Task: estimate the PBEsol result for La$_{2}$Pd$_{3}$IrSn$_{4}$ in #21.
Answer: electronic density of states near the Fermi level (within about 0.4 eV) 0.595 states/eV per atom

Q: What does LDA give for ZnAl$_{4}$As$_{4}$Se in #160?
A: The computed minimum vertical band gap is 1.379 eV.

Q: What does PBEsol give for Sc$_{2}$Pd$_{2}$Sn in #127?
A: The V/N is 18.5 Å^3/atom.

Q: What does r2SCAN give for a neutral nickel vacancy defect (site 4 of 4) in MnFePt$_{2}$Ni$_{4}$ in #25 (32-atom cell)?
A: The avg. 1NN radial relaxation around the defect (+ outward, − inward) is -0.018 angstrom and the largest displacement magnitude among host-lattice atoms is 0.055 angstrom.

Task: estimate the HISS result for B substituting for C in BaZnCO3F2 in P63/m (25% B).
Answer: computed largest energy gap near the Fermi level 5.956 eV, computed highest occupied to lowest unoccupied eigenvalue gap 1.464 eV, net spin magnetic moment per cell 1 μ_B and largest single-site spin moment (m$_{max}$) 0.239 μ_B

Q: What does optPBE-vdW give for a neutral As vacancy (site 3 of 3) in Al6PAs5 in C2 (48-atom cell, from the pure elements)?
A: The E$_{form}$ is 3.97 eV.

Task: estimate the r2SCAN+D4 result for the (0 0 1) surface plane of BaZnCl$_{4}$ in #60 (10.2 Å film).
Answer: E$_{vac}$ − E$_{CBM}$ 2.52 eV

Task: estimate the PBEsol result for SrCu$_{12}$ in #12.
Answer: a 9.713 angstrom, lattice parameter b 8.448 angstrom and c 4.796 angstrom

Q: What does r2SCAN give for substitutional lanthanum on the yttrium site in YRh$_{2}$PtB in #10 (1 in 6)?
A: The a is 4.203 angstrom, the lattice parameter b is 4.234 angstrom, the c is 4.234 angstrom, the average bond length at the dopant site (12 nearest neighbors) is 3.037 angstrom and the relative change in volume per atom is 1.099 %.

Task: estimate the PET-MAD-S 1.6 (machine-learned potential) result for VW$_{2}$GeSi$_{5}$ in #42.
Answer: lowest q = 0 optical phonon frequency ν$_{opt}$ (minus sign if imaginary) 139.3 cm-1

Q: What does rev-vdW-DF2 give for the (1 1 0) surface plane of Ti$_{3}$Ir in #225 (11.0 Å film)?
A: The electronic density of states near the Fermi level (within about 0.2 eV) is 1.599 states/eV per atom.

Task: estimate the PBEsol result for the (0 0 1) surface plane of BaAgI$_{3}$ in #12 (10.2 Å film).
Answer: valence band maximum below the vacuum level 5.57 eV

Q: What does SevenNet-l3i5 (machine-learned potential) give for MgZnGeO$_{4}$ in #74?
A: The bulk modulus B is 161 GPa.

Task: estimate the LDA result for the (10$\bar{1}$0) surface plane of Zr$_{3}$PtPd$_{2}$Zn$_{3}$ in #189 (6.2 Å film).
Answer: work function 3.52 eV

Q: What does PBEsol give for the (1 1 0) surface plane of Zr$_{3}$Pd$_{2}$Al in #123 (8.5 Å film)?
A: The work function is 3.88 eV.

Q: What does r2SCAN+D3(BJ) give for ordered Rb$_{0.5}$Na$_{0.5}$MgP in #99?
A: The low-frequency dielectric constant is 12.2.

Q: What does rVV10 give for Ta2WVS8 in Pmm2?
A: The electronic density of states near the Fermi level (within about 0.4 eV) is 0.425 states/eV per atom, the spin polarization near the Fermi level is -13.29 % and the largest single-site spin moment (m$_{max}$) is 1.097 μ_B.

Q: What does optB86b-vdW give for a nanosheet of Mo4ReS8Se2 in Cm, No. 8 (thickness 1 layer) (remark: doubtful: the average over energy may be far from the value at the Fermi level itself, and can even change the other way)?
A: The electronic density of states near the Fermi level (within about 0.2 eV) is 0.583 states/eV per atom.

Q: What does r2SCAN+rVV10 give for substitutional germanium on the bismuth site in Mg$_{3}$Rh$_{3}$Bi in #166 (1 in 4)?
A: The electronic density of states near the Fermi level (within about 0.4 eV) is 0.357 states/eV per atom.

Task: estimate the r2SCAN result for substitutional magnesium on the tin site in SnS$_{2}$ (tin disulfide) in #227 (6.25% Mg).
Answer: net spin magnetic moment per cell 2 μ_B and largest single-site spin moment (m$_{max}$) 0.308 μ_B

Task: estimate the r2SCAN+D3(BJ) result for a nanosheet of TaW$_{2}$SnS$_{8}$ in #8 (2 layers).
Answer: electronic density of states near the Fermi level (within about 0.2 eV) 0.294 states/eV per atom

Task: estimate the PBEsol result for V2Pt3Pd in Cmmm.
Answer: bulk modulus B 261 GPa

Q: What does r2SCAN give for the (0 0 1) surface plane of CrB-type nickel monoboride (10.4 Å film)?
A: The work function is 5.27 eV.

Task: estimate the PBEsol result for a neutral nickel-on-molybdenum antisite in Mo$_{2}$RhNi in #47 (32-atom cell).
Answer: electronic density of states near the Fermi level (within about 0.4 eV) 0.872 states/eV per atom

Task: estimate the HSE06 result for the (1 1 0) surface plane of SrSnS$_{2}$ in #31 (11.7 Å film) (remark: doubtful: it includes the strain energy of another functional's geometry).
Answer: γ$_{surf}$ 0.63 J m⁻²

Q: What does PBEsol give for half-Heusler TiNiGe in F-43m?
A: The G$_{VRH}$ is 91.27 GPa, the Young's modulus (Voigt–Reuss–Hill average) is 230.3 GPa, the c$_{11}$ is 266.1 GPa, the c$_{12}$ is 108.3 GPa, the c$_{44}$ is 100.6 GPa and the ν (Hill average) is 0.262.

Measurements on undoped As2Te3 (C2/m) find a band gap of 1.0 eV (298 K).
Q: What does HSE06+D3(BJ) give for substitutional bismuth on the arsenic site in β-arsenic telluride (1 in 14)?
A: The computed largest energy gap near the Fermi level is 0.391 eV and the computed highest occupied to lowest unoccupied eigenvalue gap is 0.391 eV.

Q: What does LDA give for NaBa2Ta3O9 in P-3m1?
A: The electronic density of states near the Fermi level (within about 0.4 eV) is 0.192 states/eV per atom.

Q: What does HSE06 give for the (0 1 0) surface plane of HfZrVN$_{3}$ in #44 (8.9 Å film)?
A: The computed band gap E$_{g}$ is 0.00 eV.

Q: What does PET-OMat-S (machine-learned potential) give for a neutral barium vacancy defect in Ba$_{2}$MgBiO$_{6}$ in #225 (30-atom cell, from the pure elements)?
A: The E$_{form}$ is 8.71 eV.

Task: estimate the PET-OMat-S (machine-learned potential) result for Fe2BiSbO8 in Immm (remark: not the ground state).
Answer: G$_{VRH}$ 71.02 GPa, Young's modulus (Voigt–Reuss–Hill average) 185.9 GPa, maximum zone-centre vibrational frequency of the computational cell 677.2 cm-1, alloy formation enthalpy from the Cmmm parent compounds FeBiO$_{4}$ and FeSbO$_{4}$ 4.637 meV per atom, ν (Hill average) 0.308 and v$_{L}$ (polycrystal) 6.261 km s⁻¹

Task: estimate the PBEsol result for the (10$\bar{1}$0) surface plane of Mn$_{2}$Rh$_{3}$Sb in #164 (7.5 Å film).
Answer: magnetic moment 1.39 μ_B/atom